First-principles data

A C atom (bonded to 2 H and 2 C) of intact adsorbed EtCOOH on a-HfO$_{2}$ with OH coverage of 6.7 nm⁻² (adsorbed at an areal density of 0.84/nm²) was studied in r2SCAN ΔSCF on r2SCAN+rVV10 geometries (remark: its lab check passed, but had no case like this; one small patch, and a learned potential made the glass), where its C 1s core ionization energy (relative to the vacuum level of the surface with no adsorbate, calibrated using one experimental peak) equals 290.56 eV.

A C atom (in C6H14N; bonded to 3 H and C; one of 4 alike) of the adsorbed product of the step SiH3(NiPr2) → SiH3* + NiPr2* on bare Mo(110) (coverage 0.89 per nm²) was studied in PBEsol ΔSCF on r2SCAN+rVV10 geometries (remark: its lab check passed, but had no case like this; the product may have lower forms), where its C 1s binding energy (referenced to the Fermi level, calibrated to one measured line) equals 284.93 eV.

A C atom (in a molecule with no bond to the surface; bonded to 2 H, N and C; one of 3 alike) of intact adsorbed NEt3 on α-cristobalite SiO2(101) with 4.9 single silanols per nm² (coverage 0.61 per nm²) was studied in HSE06 ΔSCF on r2SCAN+rVV10 geometries (remark: its lab check passed, but had no case like this), where its C 1s core ionization energy (relative to the vacuum level of the surface with no adsorbate, calibrated using one experimental peak) equals 291.56 eV.

A C atom (in CH3; bonded to 3 H, and to Si of the surface) of reacted AlMe3 (split into C2H6AlF (with F from the slab, with no bond to the surface) and CH3 (on Si)) on β-Si3N4(0001) with 6.0 F and 6.0 NH per nm² (adsorbed at an areal density of 0.67/nm²) was studied in PBEsol ΔSCF on r2SCAN+rVV10 geometries (remark: its lab check passed, but had no case like this; other products may be lower), where its C 1s core ionization energy (relative to the vacuum level of the surface with no adsorbate, calibrated using one experimental peak) equals 289.79 eV.

Within RPBE ΔSCF on r2SCAN+rVV10 geometries, a C atom (in C5MoO5; bonded to O and Mo, and to 3 Co of the surface; one of 2 alike) of reacted Mo(CO)6 (split into C5MoO5 (on Co) and CO (on Co)) on clean Co(0001) (adsorbed at an areal density of 1.19/nm²) (remark: its lab check passed, but had no case like this; other products may be lower) is found to have a C 1s binding energy (referenced to the Fermi level, calibrated to one measured line) of 285.13 eV.

A C atom (bonded to 3 H and C; C-C 1.53 Å) of intact adsorbed SiMe3(NEt2) on Ru(0001) with a quarter monolayer of atomic oxygen adsorbed at hcp hollows in a (2×2) arrangement (adsorbed at an areal density of 0.99/nm²) was studied in RPBE ΔSCF on r2SCAN+rVV10 geometries (remark: its lab check passed, but had no case like this), where its C 1s binding energy (referenced to the Fermi level, calibrated to one measured line) equals 284.23 eV.

Within RPBE ΔSCF on r2SCAN+rVV10 geometries, a C atom (bonded to 3 H and Si; one of 3 alike) of intact adsorbed SiMe3Cl on Ir(111), with a quarter layer of O in fcc hollows (2×2) (coverage 0.98 per nm²) (remark: its lab check passed, but had no case like this; at best metastable, as a reacted form is lower; the hole is probably overscreened in this small cell) is found to have a C 1s binding energy (referenced to the Fermi level, calibrated to one measured line) of 284.21 eV.

Within RPBE ΔSCF on r2SCAN+rVV10 geometries, a C atom (bonded to H and 2 C; one of 3 alike) of intact adsorbed pyridine on clean Cu(111) (adsorbed at an areal density of 1.14/nm²) (remark: its lab check passed, but had no case like this; a charge-transfer final state, so the main line may lie higher) is found to have a C 1s binding energy (referenced to the Fermi level, calibrated to one measured line) of 284.96 eV.

Within HSE06 ΔSCF on r2SCAN+rVV10 geometries, a C atom (in C7H6O; bonded to H and 2 C; one of 5 alike) of reacted benzaldehyde (inserted into a surface Si-Si bond) on Si(100)-(2×1), with one OH and one H on each dimer, and every OH on the same side of the row (coverage 0.85 per nm²) (remark: its lab check passed, but had no case like this; other products may be lower) is found to have a C 1s core ionization energy (relative to the vacuum level of the surface with no adsorbate, calibrated using one experimental peak) of 289.05 eV.

A C atom (in CH3Ga; bonded to 3 H and Ga) of reacted GaMe3 (split into CH3Ga (on Ru), CH3 (on Ru) and CH3 (on Al and Ru)) on bare, unpassivated (110) RuAl (adsorbed at an areal density of 1.00/nm²) was studied in r2SCAN ΔSCF on r2SCAN+rVV10 geometries (remark: its lab check passed, but had no case like this; other products may be lower), where its C 1s binding energy (referenced to the Fermi level, calibrated to one measured line) equals 283.81 eV.

A C atom (bonded to 3 H and C) of gaseous ethylamine (EtNH2) (isolated molecule) was studied in r2SCAN ΔSCF on r2SCAN+rVV10 geometries, where its C 1s XPS binding energy on the vacuum scale with single-line experimental calibration equals 290.60 eV, its C 1s CLS relative to C coordinated to 4 H in an isolated CH$_{4}$ molecule equals -0.24 eV, its C 1s XPS shift due to initial-state effects, relative to C with 4 bonded H neighbors in CH$_{4}$ vapor equals 0.17 eV and its C 1s BE shift due to final-state effects, referenced to C with 4 bonded H neighbors in CH$_{4}$ vapor equals -0.41 eV.

Within RPBE ΔSCF on r2SCAN+rVV10 geometries, a C atom (in C8H23N4Zr; bonded to H and N, and to 3 W of the surface) of reacted Zr(NMe2)4 (split into C8H23N4Zr (on W) and H (on W)) on bare W(110) (coverage 0.88 per nm²) (remark: its lab check passed, but had no case like this; other products may be lower) is found to have a C 1s binding energy (referenced to the Fermi level, calibrated to one measured line) of 284.35 eV.

A C atom (bonded to 3 H and N; one of 6 alike) of intact adsorbed HfCp(NMe2)3 on a-InGaZnO$_{4}$ with OH coverage of 6.9 nm⁻² (adsorbed at an areal density of 0.86/nm²) was studied in r2SCAN ΔSCF on r2SCAN+rVV10 geometries (remark: its lab check passed, but had no case like this; one small patch, and a learned potential made the glass; the surface is metastable, as it has a lower form), where its C 1s core ionization energy (relative to the vacuum level of the surface with no adsorbate, calibrated using one experimental peak) equals 290.38 eV.

Within PBEsol ΔSCF on r2SCAN+rVV10 geometries, a C atom (bonded to H, N and C; C-N 1.35 Å, C-C 1.40 Å) of intact adsorbed pyrrole on clean α-Al$_{2}$O$_{3}$(0001) slab (adsorbed at an areal density of 0.73/nm²) is found to have a C 1s core ionization energy (relative to the vacuum level of the surface with no adsorbate, calibrated using one experimental peak) of 291.00 eV.

A C atom (bonded to 6 Ti at 2.02 to 2.10 Å; 2.9 Å from the defect's centre; 2.0 Å into the electrode from the electrode's outer plane) at interstitial H (4.1 Å into the electrode from the electrode's outer plane) in a stack of monoclinic HfO2(001) between Ti3AlC(001) electrodes was studied in r2SCAN ΔSCF (remark: atoms' shifts narrowly missed their lab check; one small model of the interface; the stack's own moments are left out), where its C 1s binding energy relative to the Fermi level, calibrated to one measured line equals 282.03 eV and its C 1s XPS chemical shift from the mean line of the electrode interior in the defect-free stack equals 0.04 eV.

Within RPBE ΔSCF on r2SCAN+rVV10 geometries, a C atom (in C2H6Al; bonded to 3 H and Al) of reacted AlHMe2 (split into C2H6Al (on Rh) and H (on Rh)) on clean Rh(111) (adsorbed at an areal density of 1.01/nm²) (remark: its lab check passed, but had no case like this; other products may be lower) is found to have a C 1s binding energy (referenced to the Fermi level, calibrated to one measured line) of 283.36 eV.

A C atom (in CO; bonded to O, and to Ni of the surface) of reacted Ni(CO)4 (split into C3NiO3 (on Ni and Si) and CO (on Ni)) on pristine (010) facet of Pnma NiSi (smallest lattice constant b) (adsorbed at an areal density of 0.89/nm²) was studied in r2SCAN ΔSCF on r2SCAN+rVV10 geometries (remark: its lab check passed, but had no case like this; the thin slab distorts; the surface is metastable, as it has a lower form; other products may be lower), where its C 1s binding energy (referenced to the Fermi level, calibrated to one measured line) equals 286.22 eV.

A C atom (in C6H18HfN3; bonded to 3 H and N; one of 6 alike) of the adsorbed product of the step Hf(NMe2)4 → Hf(NMe2)3* + NMe2* on clean wurtzite ZnO(10-10) (adsorbed at an areal density of 0.75/nm²) was studied in r2SCAN ΔSCF on r2SCAN+rVV10 geometries (remark: its lab check passed, but had no case like this; the product may have lower forms), where its C 1s core ionization energy (relative to the vacuum level of the surface with no adsorbate, calibrated using one experimental peak) equals 290.80 eV.